First-principles data

formula  symmetry  system  functional  result
Al2In2PAsSb2  Amm2, orthorhombic  -  WC  alloy formation enthalpy from the Amm2 parent compounds Al4PAsSb2 and In4PAsSb2 7.247 meV/atom
MgZr  P4/nmm, tetragonal  (101) surface, film thickness 8.7 Å  LDA  N(E) within ~0.2 eV of EF 1.041 states/eV per atom
RbBe4As3  C2/m  -  PBEsol  lattice constant a 6.577 angstrom; unit-cell parameter b 3.799 angstrom; c-axis lattice parameter 11.53 angstrom; density 4.066 g cm⁻³; mean nearest-neighbour (NN) spacing 2.369 angstrom; average bond length from As to its 4 closest atoms 2.292 angstrom
YScInAl  F-43m  (110) surface, 7.5 Å film  HSE06  workfunction 3.84 eV